Calculated properties

r2SCAN, on the structure from HSEsol, of the electrons alone, at long wavelengths gives 2H-ZnS a refractive index from the r2SCAN meta-GGA of 2.321 and a birefringence calculated with r²SCAN of 0.021. In experiments on ZnS (cubic, F-43m), the refractive index is 2.3 (at 1060 nm, 298 K). In experiments on ZnS (wurtzite, P63mc), the size of the birefringence is 0.02.
r2SCAN, on the structure from r2SCAN+rVV10, of the electrons alone, at long wavelengths gives Ge2SeS (P21/m) a refractive index from the r2SCAN meta-GGA of 3.436 and a birefringence calculated with r²SCAN of 0.154.
r2SCAN, on the structure from r2SCAN+rVV10, of the electrons alone, at long wavelengths predicts that orthorhombic CdTi2O5 (Cmcm) has a refractive index from the r2SCAN meta-GGA of 2.265 and a birefringence calculated with r²SCAN of 0.071.
r2SCAN, on the structure from HSE06, of the electrons alone, at long wavelengths predicts that BaLaAlO4 (P212121) has a refractive index from the r2SCAN meta-GGA of 1.960 and a birefringence calculated with r²SCAN of 0.048.
r2SCAN, on the structure from r2SCANh, of the electrons alone, at long wavelengths predicts that rhombohedral Sr3Nb2O8 (R-3m) has a refractive index from the r2SCAN meta-GGA of 1.851 and a birefringence calculated with r²SCAN of 0.031.